First-principles data

| formula | space group | theory | no | refractive index for light polarized along the c axis |
|---|---|---|---|---|
| Zn2CdMgO4 | I-42m, #121 | DFT (r2SCAN) | 2.049 | 2.047 |